First-principles data

| Formula | Space group | Case | Functional | Remark | Result |
|---|---|---|---|---|---|
| cadmium tungsten sulfide CdW₂S₇ | C2 | (021) facet | r2SCAN+rVV10 | may be polar | surface energy per unit area 0.28 J/m² |
| Sc-Zr-Al compound Sc₂ZrAl | I4/mmm | (100) facet | DFT-PBE | - | electron work function 3.36 eV |